When the reaction SiH2Cl2* → SiH2Cl* + Cl* on Si-terminated tetragonal WSi2(112) precovered with 14.5 Si per nm² (1.24 nm² cell) is calculated with optB88-vdW//rev-vdW-DF2 (remark: not checked against measurements; the surface itself rearranges; the layer rearranges into a lower form than its reference; an adsorbed state may be short-lived; the search may have missed a lower arrangement of the layer), the energy change of the surface reaction, each species adsorbed on its own is -1.66 eV.

When interstitial H near the interface of SiO2 on 4H-SiC(11-20) (6.8 Å into the 4H-SiC from interface 1, bonded to 1 C + 1 Si at charge +1, bonded to 4 Si at charge -1) is calculated with TASK (remark: one site in one model; its depth differs with its charge; the same calculation in HSE06 missed its lab check), the effective correlation energy U_eff at charge state 0 is -1.49 eV.

When the reaction N-H* + SiH2Me2 → N-SiHMe2* + H2 (first ligand exchange) on β-Si3N4(0001) terminated with 6.0 NH2 and 6.0 NH groups per nm² (1.50 nm² cell) is calculated with transition-state theory on HSE06-D3(BJ)//r2SCAN+rVV10 with a CCSD(T) cluster correction (remark: r2SCAN+rVV10 missed its lab check on barriers), the base-10 logarithm of the forward reaction rate constant (s⁻¹) from the adsorbed complex at 300 °C is -1.5 and the base-10 logarithm of the forward reaction rate constant (s⁻¹) from the adsorbed complex at 400 °C is 0.5.

When vacancy-compensated Ba-doped Pca2₁ Hf0.5Zr0.5O2, Ba on 6.25% of cation sites and vacancies on 3.12% of O sites ((111) film at -2% biaxial strain, one quasi-random Hf15Zr15Ba2O62 cell, uniform polarization reversal with oxygen crossing the cation planes, through Pbcm) is calculated with DFT-r2SCAN (remark: the same calculation in r2SCAN+rVV10 missed its lab check; real films switch at far lower fields), the intrinsic coercive field from the maximum slope of the switching path, forward is 15.8 MV/cm and the backward intrinsic coercive field (maximum-slope estimate from the switching path) is 17.4 MV/cm.

When an oxygen vacancy defect complexed with a substitutional barium impurity at the hafnium site in monoclinic hafnium dioxide (charge -2, on the O site with 3 Hf at 2.04 to 2.14 Å) is calculated with DFT-r2SCAN (remark: such values missed their lab check), the O 1s XPS binding energy shift from the pristine host (initial-state approximation, one atom 2.5 Å away from the defect center) is -0.97 eV, the O 1s binding energy shift from the defect-free crystal in the initial-state approximation, for one atom 2.7 Å from the defect centre (lower value of 2 site types at this distance) is -1.08 eV, the initial-state ΔEB(O 1s) w.r.t. perfect crystal (one atom at r = 2.7 Å from defect center, higher-valued of 2 site types at this r) is -0.12 eV, the O 1s binding energy shift from the defect-free crystal in the initial-state approximation, for one atom 2.8 Å from the defect centre (lower value of 2 site types at this distance) is -0.80 eV, the initial-state ΔEB(O 1s) w.r.t. perfect crystal (one atom at r = 2.8 Å from defect center, higher-valued of 2 site types at this r) is -0.70 eV and the O 1s XPS binding energy shift from the pristine host (initial-state approximation, one atom 2.9 Å away from the defect center) is -0.22 eV.

When the W primary knock-on atom (PKA) in tungsten(IV) selenide (2H polytype, bonded to 6 Se, 150-atom cell at 0 K, at r2SCAN+rVV10's lattice, kicked along [0.69 0.31 -1 -0.51], 31° from pointing at a bonded neighbour, on a line that passes 1.3 Å from the Se atom 2.2 Å ahead, one trajectory after a recoil of 27.1 eV) is calculated with r2SCAN molecular dynamics, the potential energy relative to the perfect crystal at 9.44 fs is 3.06 eV, the potential energy relative to the perfect crystal at 14.01 fs is 6.24 eV, the potential energy relative to the perfect crystal at 19.03 fs is 9.18 eV, the potential energy relative to the perfect crystal at 28.01 fs is 8.96 eV, the potential energy relative to the perfect crystal at 43.05 fs is 8.89 eV and the potential energy relative to the perfect crystal at 62.54 fs is 14.04 eV.

When a Zn atom (bonded to 4 O at 1.92 to 2.05 Å) in a-Ga-Zn-O (cation ratio Ga:Zn = 1:2) (defect-free, quenched sample 6) is calculated with HSE06 on r2SCAN geometries (remark: such values missed their lab check; a learned potential made the glass), the electric quadrupole interaction constant C_Q(⁶⁷Zn) is -16.0 MHz.

When the reaction Mg-O-H* + AlMe3 → Mg-O-AlMe2* + CH4 (next cycle's ligand exchange; following O-H* + MgCp2 → O-Mg(C5H5)* + CpH and then O-Mg(C5H5)* + H2O → O-Mg(OH)* + CpH; the grafted Mg is bonded to two O and one OH of the surface) on α-cristobalite SiO2(101) with 4.9 single silanols per nm² (1.63 nm² cell) is calculated with r2SCAN+rVV10 (remark: the reference surface relaxed to a lower form; the starting fragment isn't quite the equation's; the surface rearranged as it relaxed), the highest occupied level of the slab relative to the vacuum level before the reaction is -7.03 eV, the slab LUMO energy relative to vacuum before the reaction step is -1.30 eV and the μz(TS) − μz(initial surface) per cell with z pointing out of the surface is -0.22 e Å.

When the ligand transfer F* + HCOOH → HCOO* + HF, which hands HCOO to a top Al atom (originally bonded to 2 O and 2 F) on amorphous Al2O3 with 7.2 F/nm² (1.11 nm² cell) is calculated with HSE06-D3(BJ)//r2SCAN+rVV10 (remark: not checked against measurements; one patch of a glass that a learned potential made; the surface is metastable, as it has a lower form), the pre-reaction adsorption energy, negative for a bound state is -1.00 eV and the ΔEr between separated reactants and separated products, surface in its lowest-lying structure found is -0.33 eV.

We ran LAK on r2SCAN geometries on MgZnO2 (Pmc21) with Nb on 12.5% of the Mg sites (2.6×10²¹ cm⁻³) (ordered alloy, periodic array of neutral dopants, at the undoped r2SCAN lattice, no spin-orbit coupling) (remark: not checked against measurements) and found that its electron–dopant scattering potential (rms matrix element × cell volume) for states 0.96 Å⁻¹ apart and 1.88 eV from the band edge is 21 eV Å³.

When an O atom (bonded to 3 In; 3.13 Å from the defect) at interstitial H (charge +1; as a hydroxyl; nearest metals Zn at 2.3 Å, In at 2.6 Å, In at 2.7 Å, In at 2.8 Å and In at 3.0 Å) in a-In-Zn-O (cation ratio In:Zn = 2:1) is calculated with LAK on r2SCAN geometries (remark: such values missed their lab check; a learned potential made the glass), the ¹⁷O QCC (C_Q) is 4.45 MHz.

We ran rev-vdW-DF2 on solid C16H41N3Si3 (SMILES CC(C)N=C(N(C(C)C)[Si](C)(C)C)N([Si](C)(C)C)[Si](C)(C)C) (molecular crystal, space group P-1, 2 formula units per primitive cell) (remark: this method missed its lab check on differences between like compounds; probably too high, as the crystal has no thermal expansion or disorder) and found that its subl. entropy (298 K, 1 bar) is 220 J/(mol K).

We ran r2SCAN+rVV10 on one Ne atom on free-standing monolayer 1H-MoS2 with a vacancy of one Mo and three of its S neighbours (cut from the upper face) (remark: r2SCAN+rVV10 missed its lab check on the few such cases measured; the defect has reconstructed, with an atom moved to another site) and found that its permeation TS energy (gas-phase reference) is 2.60 eV, its adsorption energy in the physisorption well on the upper side, negative if bound is -0.089 eV, its adsorption energy (in its physisorption well on the way out below, negative if bound) is -0.098 eV and its upper-side well-to-transition-state barrier for passage through the sheet is 2.69 eV.

When an arsenic vacancy defect complexed with a substitutional silicon impurity at the gallium site in gallium monoarsenide (in its lowest form at each charge) is calculated with DD-r2SCAN, the algebraically smallest eigenvalue of Pij, the elastic dipole tensor, in the 0 charge state (positive if the crystal expands) is -17.7 eV, the second-largest principal component of the elastic dipole tensor for charge state 0 (positive if the defect expands the lattice) is -6.6 eV and the largest eigenvalue of the defect force-dipole tensor at charge 0 (positive when the defect expands the lattice) is 1.0 eV.

When the reaction Ge-Se + HBr → Ge-Br + H-Se of one molecule with one Ge-Se bond in amorphous GeSe2 (at one 2.36 Å bond picked as typical, with the attacked Ge bonded to 4 Se, and the leaving Se to 2 Ge at an angle of 102° to the bond) is calculated with transition-state theory on r2SCAN+rVV10 (remark: not checked against measurements; a learned potential made the glass; may be several orders of magnitude too high; no tunnelling or back reaction), the log10 of the rate constant in s⁻¹ from the pre-reaction complex at 25 °C is 5.7 and the reaction rate per bond at 25 °C in equilibrium with a gas reservoir at 1 bar (log10 of the value in s⁻¹) is -12.7.

We ran DFT-HSE06 on an O vacancy with added 2 H near the interface of La-doped HfO2/SiO2 on Si(001) (0.2 Å into the amorphous HfO2 from interface 2, the first interface of SiO2 with HfO2) (remark: one site in one model; the passivant doesn't stay bonded at the defect; its depth differs with its charge) and found that its net spin polarization N↑ − N↓ in charge state +4 is 0.00 Bohr magnetons.